Computed values

[HSE] GeSi5 (001) (space group P2/c, monoclinic), 4.1 Å layer with hydrogen surface passivation: calculated smallest direct gap = 3.900 eV
[mBEEF] MgHfAl2 (space group P4/mmm, tetragonal): density of states within about 0.4 eV of the Fermi level = 0.322 states/eV per atom